Formula & Space group & System & Method & Remark & Result \\
\hline
Ca$_2$GdYLi$_4$Pb$_4$ & C2/m & - & DFT (PBEsol) & - & net magnetic moment 0.58 μB per atom \\
IrSbTe & Pca2$_1$ & - & DFT-LDA & doubtful: it includes the strain energy of another functional's geometry & formation energy -0.30 eV per atom \\
V$_6$RhPt & Pm$\bar{3}$ & $\mathrm{Co_{Rh}}$, 1 out of 4 & MS0 & doubtful: it includes the strain energy of another functional's geometry & substitution energy 0.91 eV \\
MgCo$_6$GaC$_2$ & Fm$\bar{3}$m & neutral $\mathrm{V_{Mg}}$, 40-site supercell, all Δμ = 0 relative to the elemental phases & PET-OMat-S (machine-learned potential) & - & formation energy 2.35 eV \\
BaRuIn$_3$ & Pm$\bar{3}$m & neutral $\mathrm{V_{In}}$, 40-atom host supercell & HSE06 hybrid DFT & - & density of states within about 0.4 eV of the Fermi level 0.517 states/eV per atom \\
Ag2Al3 & C2/m & - & r2SCAN meta-GGA & - & lattice constant a 4.902 Å; lattice constant b 13.85 Å; lattice constant c 3.020 Å; density 6.038 g/cm³; mean distance to the nearest neighbour 2.726 Å; mean distance from Ag to its 12 nearest neighbours 2.864 Å \\
MgCuP & P6$_3$mc & (11$\bar{2}$0) surface, 9.9 Å thin film & HSE12s & doubtful: it includes the strain energy of another functional's geometry & surface energy 0.65 J/m² \\
In2TeSe & - & sheet & DFT (PBEsol) & doubtful & electron affinity 4.48 eV \\